DFT results

crystal & symmetry & system & functional & remark & result \\
\hline
La2GaAl2Ge & P-6m2 & +1% biaxial strain in the (0001) plane, other dimensions held & r2SCAN & without LO-TO splitting & top zone-centre optical mode 333 1/cm \\
RuNi2Al3 & P4/mmm & - & PBEsol & - & lowest Γ-point phonon frequency excluding acoustic modes (imaginary reported as negative) 133.7 1/cm; phonon-limited in-plane resistivity ρ$_{ab}$ at 300 K 8.138 μΩ·cm; phonon contribution to the c-axis resistivity at 300 K 14.40 μΩ·cm; dimensionless electron–phonon coupling λ$_{el}$-ph 0.223; electronic MFP λ$_e$ (T = 300 K) 15.50 nm \\
V$_2$Si & I4/mcm, no. 140 & - & LDA & - & average DOS within approximately ±0.2 eV of the Fermi level 1.084 states/eV per atom \\
NiZrO$_3$ & R-3, no. 148 & - & PBEsol & - & total magnetic moment per atom 0.40 μB/atom \\
MgCd$_2$ZnSe$_4$ & P-42m, no. 111 & - & r2SCAN & - & cell length a 5.967 Å; c-axis lattice parameter 5.970 Å; volumetric mass density 4.925 g/cm³; average nearest-neighbor distance 2.531 Å \\
Ta2Ru & P4/mmm & - & GAM & - & lowest Γ-point phonon frequency excluding acoustic modes (imaginary reported as negative) 90.65 1/cm \\
VPt$_2$Se$_4$Te$_2$ & C2/m, no. 12 & - & LDA & - & calculated VBM–CBM gap 0.00 eV \\
HfFeIrIn & F-43m, no. 216 & - & MACE-MPA-0 (machine-learned potential) & without LO-TO splitting & top zone-centre optical mode 173 1/cm \\
CaGeP$_2$ & I-42d, no. 122 & - & r2SCAN-L & - & calculated direct band gap 1.786 eV \\
Rb$_2$Li$_2$SnO$_4$ & C2/m, no. 12 & - & MACE-MPA-0 (machine-learned potential) & - & bulk modulus B$_0$ 65 GPa \\
Y$_2$ZnGe$_3$ & P-6m2, no. 187 & - & LDA & doubtful: it includes the strain energy of another functional's geometry & formation energy per atom -0.67 eV atom⁻¹ \\
Zr$_3$NiPdCuAl$_3$ & P-6, no. 174 & - & PBEsol & - & bulk modulus B$_0$ 142 GPa \\
corundum V$_2$O$_3$ & - & biaxial ε$_∥$ = -2%, (11-20) plane & PBEsol & - & ε$_⊥$ (normal to the (11-20) plane) 2.151 % \\
PdCuSc$_2$ & Fm-3m, no. 225 & - & PBEsol & - & average DOS within approximately ±0.2 eV of the Fermi level 0.716 states/eV per atom; mean Fermi speed 4.979 10⁵ m/s; Hill-averaged shear modulus G$_H$ 39.86 GPa; Young's modulus E in the Hill approximation 106.8 GPa; second-order elastic constant C$_{11}$ 150.4 GPa; second-order elastic constant C$_{12}$ 91.82 GPa \\
NaTaOCl$_4$ & C2, no. 5 & biaxial ε$_∥$ = -2.4%, (100) plane & LDA & - & E$_{strained}$ − E$_{unstrained}$ 15.00 meV per atom; average in-plane normal stress (+ tensile, − compressive) -4.955 GPa \\
K$_2$TeI$_4$ & I4/mmm, no. 139 & - & BEEF-vdW & without LO-TO splitting & top zone-centre optical mode 121 1/cm \\
Cs$_2$PdH$_2$ & I4/mmm, no. 139 & - & PBEsol & without LO-TO splitting & top zone-centre optical mode 1697 1/cm \\
AgZnAsS$_4$ & I-4, no. 82 & - & r2SCAN & - & volumetric mass density 4.102 g/cm³; average nearest-neighbor distance 2.267 Å; cell length a 5.526 Å; c-axis lattice parameter 9.977 Å; mean first-shell distance at the S site 2.194 Å \\
TaCo$_2$Al & P4/mmm, no. 123 & - & WC & - & calculated VBM–CBM gap 0.00 eV \\
cubic MgZrF$_6$ & - & - & PBEsol & - & ε$_s$ 5.6 \\
PdAu2In4 & R-3m & - & r2SCAN & - & cell length a 4.337 Å; c-axis lattice parameter 28.81 Å; volumetric mass density 10.19 g/cm³; average nearest-neighbor distance 2.763 Å \\
MnAl$_2$Pd$_9$ & P-3m1, no. 164 & - & MACE-MPA-0 (machine-learned potential) & - & Debye characteristic temperature from elastic data 316.0 K \\
SrMgSF$_2$ & P4mm, no. 99 & - & PET-MAD-S 1.6 (machine-learned potential) & - & second-order elastic constant C$_{44}$ 28.21 GPa; ν$_H$ 0.292; longitudinal acoustic velocity (polycrystalline average) 5.412 km/s; transverse wave speed c$_T$ in a polycrystalline solid 2.933 km/s; Debye characteristic temperature from elastic data 377.1 K \\
Mg3Y3RhSi2 & P-62m & - & PET-OMat-S (machine-learned potential) & - & Hill-averaged shear modulus G$_H$ 48.48 GPa; Young's modulus E in the Hill approximation 119.4 GPa; second-order elastic constant C$_{11}$ 131.4 GPa; second-order elastic constant C$_{12}$ 38.26 GPa; second-order elastic constant C$_{13}$ 51.77 GPa; second-order elastic constant C$_{33}$ 121.7 GPa \\